First-principles data

Within r2SCAN+rVV10, fcc Kr is found to have a Bader volume averaged over Kr sites of 42.1 Å3.
Sc6SbSe3 (#11) was studied in r2SCAN meta-GGA, where its Bader volume averaged over Sc sites equals 15.5 Å3, its Bader volume averaged over Sb sites equals 37.6 Å3 and its Bader volume averaged over Se sites equals 31.0 Å3.
VFeRh4Zn2 (P4/mmm) was studied in r2SCAN meta-GGA, where its Bader volume averaged over V sites equals 9.2 Å3, its Bader volume averaged over Fe sites equals 10.2 Å3, its Bader volume averaged over Rh sites equals 16.5 Å3 and its Bader volume averaged over Zn sites equals 10.5 Å3.
Zn7Al5 (#12) was studied in r2SCAN meta-GGA, where its Bader volume averaged over Zn sites equals 17.3 Å3 and its Bader volume averaged over Al sites equals 14.1 Å3.
BaMg3Ag (#11) was studied in r2SCAN meta-GGA, where its Bader volume averaged over Ba sites equals 30.3 Å3, its Bader volume averaged over Mg sites equals 21.8 Å3 and its Bader volume averaged over Ag sites equals 42.8 Å3.
La3B2N5 (#14) was studied in r2SCAN meta-GGA, where its Bader volume averaged over La sites equals 18.9 Å3, its Bader volume averaged over B sites equals 2.1 Å3 and its Bader volume averaged over N sites equals 15.2 Å3.
Within r2SCAN+rVV10, K3Cr2VTe6 (#12) is found to have a Bader volume averaged over K sites of 22.1 Å3, a Bader volume averaged over Cr sites of 12.7 Å3, a Bader volume averaged over V sites of 12.6 Å3 and a Bader volume averaged over Te sites of 40.9 Å3.
Within r2SCAN meta-GGA, Ca10V6O25 (#147) is found to have a Bader volume averaged over Ca sites of 12.5 Å3, a Bader volume averaged over V sites of 7.3 Å3 and a Bader volume averaged over O sites of 15.7 Å3.
Within r2SCAN+U, EuV(PO4)2 (#12) is found to have a Bader volume averaged over Eu sites of 16.9 Å3, a Bader volume averaged over V sites of 7.4 Å3, a Bader volume averaged over P sites of 2.8 Å3 and a Bader volume averaged over O sites of 14.6 Å3.
Within r2SCAN meta-GGA, MgAg3Zn3 (#176) is found to have a Bader volume averaged over Mg sites of 6.0 Å3, a Bader volume averaged over Ag sites of 20.6 Å3 and a Bader volume averaged over Zn sites of 14.6 Å3.
Within r2SCAN meta-GGA, Y3PtAgAuIn3 (#174) is found to have a Bader volume averaged over Y sites of 15.9 Å3, a Bader volume averaged over Pt sites of 29.3 Å3, a Bader volume averaged over Ag sites of 22.8 Å3, a Bader volume averaged over Au sites of 30.0 Å3 and a Bader volume averaged over In sites of 24.1 Å3.
Within r2SCAN meta-GGA, Fe2Ni (P-3m1) is found to have a Bader volume averaged over Fe sites of 11.2 Å3 and a Bader volume averaged over Ni sites of 12.0 Å3.
Within r2SCAN meta-GGA, ScRhAs (#189) is found to have a Bader volume averaged over Sc sites of 10.7 Å3, a Bader volume averaged over Rh sites of 18.7 Å3 and a Bader volume averaged over As sites of 19.6 Å3.
Within r2SCAN meta-GGA, ScNbSi (#139) is found to have a Bader volume averaged over Sc sites of 12.0 Å3, a Bader volume averaged over Nb sites of 17.1 Å3 and a Bader volume averaged over Si sites of 26.4 Å3.
Within r2SCAN+rVV10, C13H14O2S2 (P-1) is found to have a Bader volume averaged over C sites of 10.1 Å3, a Bader volume averaged over H sites of 6.1 Å3, a Bader volume averaged over O sites of 17.8 Å3 and a Bader volume averaged over S sites of 24.4 Å3.
Within r2SCAN meta-GGA, ZrGaAl (#62) is found to have a Bader volume averaged over Zr sites of 16.2 Å3, a Bader volume averaged over Ga sites of 24.6 Å3 and a Bader volume averaged over Al sites of 12.1 Å3.
TaVSi (#189) was studied in r2SCAN meta-GGA, where its Bader volume averaged over Ta sites equals 15.5 Å3, its Bader volume averaged over V sites equals 10.9 Å3 and its Bader volume averaged over Si sites equals 17.6 Å3.
Li3Y2AlS6 (#12) was studied in r2SCAN meta-GGA, where its Bader volume averaged over Li sites equals 3.9 Å3, its Bader volume averaged over Y sites equals 14.0 Å3, its Bader volume averaged over Al sites equals 5.0 Å3 and its Bader volume averaged over S sites equals 30.7 Å3.
Within r2SCAN meta-GGA, K2Th(AsO4)2 (P21/c) is found to have a Bader volume averaged over K sites of 19.3 Å3, a Bader volume averaged over Th sites of 17.3 Å3, a Bader volume averaged over As sites of 7.7 Å3 and a Bader volume averaged over O sites of 15.8 Å3.
Within r2SCAN meta-GGA, LaFeGeSi (#11) is found to have a Bader volume averaged over La sites of 21.6 Å3, a Bader volume averaged over Fe sites of 14.1 Å3, a Bader volume averaged over Ge sites of 23.8 Å3 and a Bader volume averaged over Si sites of 16.8 Å3.
ScRu2Ga2 (#127) was studied in r2SCAN meta-GGA, where its Bader volume averaged over Sc sites equals 10.8 Å3, its Bader volume averaged over Ru sites equals 19.6 Å3 and its Bader volume averaged over Ga sites equals 12.8 Å3.
La2MgZn2 (Cmmm) was studied in r2SCAN meta-GGA, where its Bader volume averaged over La sites equals 27.8 Å3, its Bader volume averaged over Mg sites equals 25.2 Å3 and its Bader volume averaged over Zn sites equals 25.9 Å3.
KHgScBr6 (#163) was studied in r2SCAN+rVV10, where its Bader volume averaged over K sites equals 22.0 Å3, its Bader volume averaged over Hg sites equals 21.1 Å3, its Bader volume averaged over Sc sites equals 10.4 Å3 and its Bader volume averaged over Br sites equals 39.8 Å3.
Na2B2S7 (#15) was studied in r2SCAN meta-GGA, where its Bader volume averaged over Na sites equals 10.7 Å3, its Bader volume averaged over B sites equals 3.4 Å3 and its Bader volume averaged over S sites equals 27.3 Å3.